Compound; Space group; Case; Method; Remark; Result
indium gallium oxide (amorphous, 1 In per 5 Ga); -; "O atom (bonded to 1 In and 2 Ga; 2.52 Å from the defect) at interstitial H (charge -1; as H on metal; nearest metals In at 1.7 Å, Ga at 2.3 Å, Ga at 2.7 Å, Ga at 2.9 Å and Ga at 3.0 Å)"; HSE06 on r2SCAN geometries; "such values missed their lab check; a learned potential made the glass; usually not the lowest form at this charge; includes a lasting rearrangement of the glass; the sign means little, as η is near 1"; ¹⁷O quadrupolar coupling constant C_Q -5.14 MHz
wurtzite gallium mononitride; P63mc; As dopant on a N site neighboring a Be dopant on a Ga site (As(N)–Be(Ga)), charge -1, atom: As with 1 Be at 2.12 Å and 3 Ga at 2.26 Å, part of the defect; r2SCAN ΔSCF; such values missed their lab check; "As 3d core-level binding energy shift relative to substitutional As on the Ga site in charge state +2 -5.89 eV; initial-state component of the As 3d XPS chemical shift, referenced to arsenic substituting for gallium in the +2 charge state -5.98 eV; final-state screening term in ΔEB(As 3d) relative to As_Ga(q = +2) 0.09 eV"